Calculated properties

Formula  Symmetry  System  Method  Remark  Result
cubic ruthenium aluminide (RuAl)  Pm-3m, no. 221  vacancy-mediated migration of Nb, on Al's site, paired with a vacancy of Al  RPBE on r2SCAN geometries  not checked against measurements; the vacancy wasn't relaxed in its final electronic state; in the lowest pair an atom of Ru has filled the Al vacancy and left its own site empty  solute–vacancy binding energy (positive = attractive) -0.04 eV
RhSi  Pnma  V migration by the vacancy mechanism, on Rh's site, paired with a vacancy of Rh, axes b < a < c, rich limits set by the pure elements or spontaneous vacancies, ignoring other compounds  RPBE on r2SCAN geometries  the same calculation in r2SCAN missed its lab check; an upper bound; diffusion in real samples may be far faster  activation energy of diffusion with equilibrium vacancies, Rh-rich 5.19 eV; activation energy of diffusion with equilibrium vacancies, Si-rich 3.61 eV
amorphous oxide with a metal composition of In:Ga:Zn = 2:3:1  -  O atom (bonded to 1 In and 2 Ga; 2.84 Å from the defect) at interstitial H (charge +1; as a hydroxyl; nearest metals Ga at 2.3 Å, Ga at 2.6 Å, In at 2.6 Å, In at 3.0 Å and Ga at 3.0 Å)  DFT (r2SCAN)  not checked against measurements; a learned potential made the glass; without the cell's charged background, about 0.2 eV higher per unit of positive charge; with the core hole its sign may differ  O 1s binding energy shift without final-state effects, relative to the O average in the defect-free film 0.38 eV; ΔE_B(O 1s, initial state) with respect to the same site in the defect-free cell 0.11 eV
SiH3Cl adsorbed on Ni/Si-terminated NiSi(111) precovered with 6.9 Cl per nm²  -  1.16 nm² cell  rev-vdW-DF2  this method missed its lab check on clean surfaces  adsorbate binding energy (negative = attractive) -0.33 eV; change in adsorption energy relative to the clean surface (positive = weaker binding) 0.02 eV
bare W(110)  -  C atom (bonded to H, 2 C and Zr, and to W of the surface; one of 2 alike) of intact adsorbed ZrCp(NMe2)3, coverage 0.88 per nm²  r2SCAN ΔSCF on r2SCAN+rVV10 geometries  not checked against measurements; partly dissociated, with a bond stretched by over 18%  core-level C 1s binding-energy shift (relative to C bonded to H, 2 C and Zr in gaseous ZrCp(NMe2)3, after adding the adsorbate-free surface's work function) -0.76 eV; initial-state part of the C 1s shift (relative to C bonded to H, 2 C and Zr in gaseous ZrCp(NMe2)3, after adding the adsorbate-free surface's work function) 1.82 eV; final-state (screening) part of the C 1s shift (relative to C bonded to H, 2 C and Zr in gaseous ZrCp(NMe2)3, after adding the adsorbate-free surface's work function) -2.58 eV
freestanding HfO2 membrane with (-111) faces and 6 cation layers, derived from the monoclinic P21/c polymorph  -  with 2 H2O taken up on each face, doped with 1 La for Hf and 1 interstitial H per 44 Å² cell, dopants in the outermost cation layer  r2SCAN+rVV10  not checked against measurements  mean La ECoN 5.8; mean La bond distance 2.433 Å; average q_Bader(La) 2.21 e; smallest La-to-H distance r_min 2.54 Å; mean bond-vector change far from the dopant atoms 0.00 Å
amorphous In-Ga-Zn oxide (In:Ga:Zn = 2:1:1)  -  O atom (of a hydroxyl; neighbours Ga at 1.98 Å (which has 5 O), In at 2.32 Å (5 O), In at 2.34 Å (5 O); H at 0.986 Å; 0.99 Å from the defect) at interstitial H (charge +1; as a hydroxyl; nearest metals Ga at 2.4 Å, In at 2.7 Å, In at 2.8 Å, Ga at 2.9 Å and Zn at 3.0 Å), 1 eV broadening, energy scale calibrated to ZnO's measured peak  LAK with a full core hole on r2SCAN geometries  such values missed their lab check; a learned potential made the glass  rising-edge energy at 0.25 Mb in the O K-edge absorption spectrum 533.55 eV; O K-edge XAS intensity-weighted average energy (IWAE, 528–548 eV) 539.50 eV; position of the 1st of 3 absorption peaks at the O K edge 536.6 eV; O K-edge XAS peak position (peak 2 of 3) 540.2 eV; position of the 3rd of 3 oxygen K-edge X-ray absorption peaks 546.6 eV
Zn at the Σ3 (112)[1-10] symmetric tilt grain boundary in fcc Rh  -  most stable interstitial site, one solute atom per 0.71 nm²  DFT (r2SCAN)  this method missed its lab check  impurity segregation energy with respect to the substitutional position in bulk Rh (negative = attractive) 1.80 eV
amorphous oxide with a metal composition of In:Ga:Zn = 5:1:6  -  O atom (neighbours In at 2.05 Å (which has 3 O), In at 2.10 Å (6 O), In at 2.19 Å (6 O); 3.58 Å from the defect) at an O vacancy with one H 2.7 Å away (charge 0; as H on metal; the missing O was bonded to 2 In and 2 Zn; the metals nearest to the vacant site are In at 2.0 Å, Zn at 2.0 Å, In at 2.2 Å, Zn at 2.7 Å and Ga at 3.6 Å)  LAK on r2SCAN geometries  not checked against measurements; a learned potential made the glass; this form is never the stable one in HSE06  one-third of the trace of the ¹⁷O hyperfine tensor -38.9 MHz; principal ¹⁷O hyperfine coupling constant of smallest magnitude -26.3 MHz; oxygen-17 principal hyperfine parameter A of intermediate magnitude -26.6 MHz; largest-magnitude principal component of the oxygen-17 hyperfine interaction -63.7 MHz
aqueous H3PO4 cleaving the Si-O bond of Si(C(CH3)3)(OH)2-OSiH3 (low-k film or silane monolayer, cluster model)  -  3 further explicit waters, etchant at 1 mol/L, associative path  ωB97M-V/C-PCM//B3LYP-D4  this method missed its lab check; in ωB97M-V/SMD it lies below a neighboring minimum, so is no barrier from that side  ΔG of TS2 vs. separated reactants (H transfer, 25 °C) 94.5 kJ/mol; ΔG(separated reactants → H-transfer TS3) at 25 °C 91.3 kJ/mol
zinc-blende InSb  F-43m  interstitial K  HSE06 + a hydrogenic model with r2SCAN's band mass  an unsure finite-size correction; a lower state may be missing; spin-orbit coupling matters here, and is left out; this method missed its lab check  (+/0) CTL above the VBM 0.36 eV; (+/0) CTL below the CBM 0.00 eV
Pb-substituted 4H-SiC (P63mc, 6.25% of C atoms replaced, dopant density 3.0×10²¹ cm⁻³)  -  periodic array of neutral dopants, site beside 4 Si (hexagonal), at the undoped r2SCAN lattice, site symmetry 3m, no spin-orbit coupling  HSE06 on r2SCAN geometries  not checked against measurements; the structure may be peculiar to so small a cell; another form is close in energy, and other methods may prefer it; the doped cell is a semimetal; the conduction band edge is ill-defined  ΔE of the lowest split CBM level (doped minus undoped) -3.404 eV; lowest-sublevel spectral weight of the split conduction band minimum (CBM) 8 %; shift of the second-lowest split CBM level upon doping -0.233 eV; fraction of conduction-band-edge spectral weight in the second lowest of the split levels 15 %; doping-induced shift of the third-lowest CBM sublevel 0.080 eV; weight of the third-lowest level split from the CBM 37 %
non-crystalline In-Zn oxide of metal composition In:Zn = 1:5  -  60 Zn atoms, defect-free, quenched sample 6  DFT (r2SCAN)  such values missed their lab check; a learned potential made the glass  site-averaged absolute value of C_Q for ⁶⁷Zn (all Zn sites) 20.7 MHz; site-averaged magnitude of the ⁶⁷Zn NMR quadrupolar coupling C_Q (5 sites with 3 O in the first coordination shell) 50.6 MHz; site-averaged magnitude of the ⁶⁷Zn NMR quadrupolar coupling C_Q (50 sites with 4 O in the first coordination shell) 18.5 MHz; site-averaged magnitude of the ⁶⁷Zn NMR quadrupolar coupling C_Q (5 sites with 5 O in the first coordination shell) 13.3 MHz
Mo(PF3)6(a) → Mo(PF3)5(a) + PF3(a) on hydrogen-precovered molybdenum (110) at 4.6 H nm⁻²  -  1.75 nm² cell  optB88-vdW//rev-vdW-DF2  the same calculation in rev-vdW-DF2 missed its lab check on clean surfaces' barriers; a ligand is bound by another atom than usual; only an estimate, as no saddle converged  forward barrier E_a,fwd, referenced to the adsorbed reactant 0.22 eV
HZO (HfZrO4)  Pc, no. 7  C-F pair (CO–FO), polar orthorhombic phase, Hf and Zr in alternate (001) planes, charge 0, spin 1/2, on the O site with 1 Hf and 2 Zr at a mean 2.11 Å and the O site with 2 Hf and 2 Zr at a mean 2.19 Å, about C1 symmetry, nucleus: O with 2 Hf at 2.12 to 2.23 Å and 2 Zr at 2.15 to 2.27 Å, 2.55 Å from the atom with the most spin  DD-PBE0 on HSE06 geometries  this charge is never the stable one  ¹⁷O isotropic hyperfine coupling constant -22.1 MHz; ¹⁷O anisotropic HFCC A_aniso (A∥ = A_iso + 2A_aniso) -8.56 MHz; ¹⁷O quadrupole coupling constant -1.12 MHz; net unpaired spin inside the atomic Voronoi polyhedron 0.056 electrons
hexagonal tantalum diboride (TaB2)  P6/mmm, no. 191  vacancy-mediated migration of Ni, on Ta's site, paired with a vacancy of Ta  DFT (r2SCAN)  not checked against measurements; the ideal crystal is unstable in this method  solute–vacancy binding energy (positive = attractive) 0.00 eV
MeOH adsorbed on 4H-SiC(000-1), with one H on each top C atom  -  coverage 1.02 per nm², intact  r2SCAN+rVV10  -  minimum nonbonded H(ads)···H(surf) distance 2.05 Å; largest Δr(O–H) upon adsorption 0.003 Å; largest Δr(C–O) upon adsorption -0.002 Å; largest Δr(C–H) upon adsorption 0.002 Å
non-polar orthorhombic HfO2 (space group Pbcn) co-doped with 6.25 cat.% Y and 3.12 cat.% Mo  -  stress-free, one quasi-random Hf29Y2MoO64 cell  HSE06 on r2SCAN+rVV10 geometries  not checked against measurements  highest occupied level relative to that of the polar Pca2_1 phase, aligned at the anions -0.35 eV; conduction-band offset relative to the polar Pca21 phase (anion-aligned) 0.23 eV
siloxane-bridged (0001) surface of α-quartz SiO2, initially bare, after substitution of 2 F for each of 1.4 O atoms per nm²  -  removal of one surface atom as SiF4(g), 1.44 nm² cell  RPBE//r2SCAN+rVV10  not checked against measurements; an upper bound  energy required for removal at the least strongly held site found, any ligands being taken from the surface 4.50 eV
orthorhombic molybdenum mononitride (MoN)  Pnma, no. 62  one F atom captured by the N monovacancy, F next to 6 Mo and 2 N  RPBE on rescaled r2SCAN geometries  not checked against measurements  ZPE-uncorrected E_bind(F_i–vacancy) with attraction taken as positive 3.31 eV; energy released when the vacancy captures an interstitial F atom (positive if exothermic, with r²SCAN zero-point correction) 3.34 eV
amorphous oxide with a metal composition of In:Ga:Zn = 1:1:4  -  O atom (of a hydroxyl; neighbours Zn at 1.93 Å (which has 4 O), In at 2.22 Å (7 O); H at 0.965 Å; 0.97 Å from the defect) at interstitial H (charge -1; as a hydroxyl; nearest metals Zn at 2.5 Å, In at 2.6 Å, Zn at 2.9 Å, In at 2.9 Å and Zn at 3.4 Å)  HSE06 on r2SCAN geometries  such values missed their lab check; a learned potential made the glass; metals trap two of the electrons, and in HSE06 such forms are almost never as stable as charge +1; includes a lasting rearrangement of the glass; the sign means little, as η is near 1  C_Q(¹⁷O) -7.30 MHz; η (EFG) 0.98
exchange reaction HfHF3(g) + SiH4(g) → HfH2F2(g) + SiH3F(g)  -  -  transition-state theory with Eckart tunneling on PW6B95-D3(BJ)//ωB97X-D3(BJ)  not checked against measurements  log10 k_HPL at 100 °C (k in cm³/molecule/s) -26.3; log10 k_HPL at 200 °C (k in cm³/molecule/s) -23.5; log10 k_HPL at 300 °C (k in cm³/molecule/s) -21.7; log10 k_HPL at 400 °C (k in cm³/molecule/s) -20.4
cubic yttria  -  Si-O pair (Si(Y)–O(i)), charge -1, C1 symmetry, local vibrational mode: the 4th highest of 5 found about its light atoms  DFT (r2SCAN)  its lab check passed, but had no case like this  harmonic wavenumber ν̃ 801 cm-1; harmonic wavenumber for ²⁸Si → ³⁰Si isotopic substitution at the Si atom of the defect 798 cm-1
c-boron nitride  -  Ta dopant on a B site (TaB), charge +2  r2SCAN + T-matrix  not checked against measurements; the defect's scattering is probably a little low; a charged defect's resonance can depend on the cell's size  f_res,min from the phonon scattering phase shifts, sharp or broad resonance 3.8 THz
V_O + 2F defect close to the a-Al2O3/1L-MoS2 interface  -  1.5 Å into the amorphous Al2O3 from interface 1  r2SCAN+rVV10  one site in one model; not checked against measurements  E_b relative to 2 free F atoms (positive if bound), at fixed charge q = 0 12.91 eV
zinc-blende ZnS  F-43m  Cl on S's site next to interstitial H, charge 0, atom: S with 4 Zn at 2.31 to 2.33 Å, 2.9 Å from the defect  PBEsol ΔSCF on r2SCAN geometries  such values missed their lab check, which had only other elements  S 2p binding energy shift with respect to the pristine bulk -0.14 eV
cubic PtAl  P2_13, no. 198  unsupported nanowire of diameter 2.1 nm with its axis along [100], made, 116 atoms per repeat, as Al58Pt58, 300 K, current along the wire, by projection on atomic spheres  DFT (r2SCAN)  the k-mesh may miscount a channel  ballistic conductance fraction at undercoordinated sites 49.0 %
non-crystalline In2O3  -  O atom (bonded to 4 In at 2.08 to 2.51 Å), defect-free, quenched sample 6  HSE06 on r2SCAN geometries  such values missed their lab check; a learned potential made the glass  C_Q(¹⁷O) 3.09 MHz
MgO  Fm-3m  Li on Mg's site next to N on O's site, charge +1, spin 1/2, about C1 symmetry, nucleus: O with 1 N at 1.44 Å, 1 Li at 1.92 Å and 3 Mg at 1.99 to 2.28 Å, 1.44 Å from the atom with the most spin  hybrid DFT (HSE06)  this charge is never the stable one  ¹⁷O principal hyperfine coupling constant (smallest in magnitude) 10.3 MHz; oxygen-17 hyperfine interaction tensor eigenvalue with the middle absolute value 13.6 MHz; ¹⁷O HFC principal value A_ii (greatest in magnitude) -68.4 MHz; core spin-polarisation contribution to A_iso(¹⁷O) 19.9 MHz
Si–H bond-breaking reaction of silicon with HF in aqueous media (cluster model: Si(SiH3)3–H)  -  no further explicit waters, etchant at 1 mol/L, direct path with no adduct  ωB97M-V/C-PCM//B3LYP-D4  this method missed its lab check  G(reactant complex) − G(separated reactants) at 25 °C 21.8 kJ/mol; free energy change at 25 °C from the separate reactants to the transition state for Si-F bond making, Si-H bond breaking and H transfer 179.3 kJ/mol; relative Gibbs energy of the post-reaction complex (25 °C, separated reactants as zero) -57.3 kJ/mol
hafnon (hafnium silicate)  -  N-Y pair (NO–YHf), charge 0, Cs symmetry  HSE06 at r2SCAN's lattice  -  N-Si bond distance at the defect site 1.768 Å
polar orthorhombic (Pca21) ZrO2 with Sc on 9.38% of the cation sites and V on 9.38% of the cation sites  -  stress-free, one quasi-random Zr26Sc3V3O64 cell, lowest unconstrained path found for polarization reversal in 32 formula units  HSE06 on r2SCAN+rVV10 geometries  -  calculated bandgap (at the transition state) 3.64 eV